the (0001) HfPd₂Pt₆ surface (P3̄1m) (slab: large) was studied in DFT (r2SCAN), where its H adsorption energy (r2SCAN) equals -0.45 eV, its r²SCAN adsorption energy of OH equals 1.00 eV and its difference in adsorption energy (H minus OH) at the r2SCAN level equals -1.45 eV. Within DFT (r2SCAN), ZrBi₂ (Pnma) (slab: large) is found to have a H adsorption energy (r2SCAN) of -0.62 eV, a N adsorption energy (r2SCAN) of -1.65 eV and a r2SCAN adsorption energy of H relative to that of N of 1.03 eV. Within DFT (r2SCAN), the (001) surface of Sr2LaV2O7 (P4bm) is found to have a H adsorption energy (r2SCAN) of 0.26 eV. SrCu₉Al₄ (R3c) was studied in DFT (r2SCAN), where its H adsorption energy (r2SCAN) equals -0.54 eV. Within DFT (r2SCAN), the (001) MoAs₂Se surface (P1̄) (slab: large) (remark: relaxed again to a volume 9% larger than its try's) is found to have a H adsorption energy (r2SCAN) of -0.57 eV, a r²SCAN adsorption energy of OH of -0.36 eV and a difference in adsorption energy (H minus OH) at the r2SCAN level of -0.21 eV. Within DFT (r2SCAN), the (001) surface of Mn3FeCo4As2 (I4/mmm) (slab: large) is found to have a H adsorption energy (r2SCAN) of 0.43 eV, a r²SCAN adsorption energy of CO of -0.76 eV and a difference in adsorption energy (H minus CO) at the r2SCAN level of 1.19 eV. Within DFT (r2SCAN), the (0001) Ni₂SbTe₂ surface (P6₃/mmc) (slab: large) is found to have a H adsorption energy (r2SCAN) of 0.72 eV. Within DFT (r2SCAN), ZrNb₇In₂₀ (Amm2) is found to have a H adsorption energy (r2SCAN) of -0.30 eV.